- MgAg2SnSe4 (I-42m): TASK hole effective mass (harmonic mean over directions) 0.410 m_e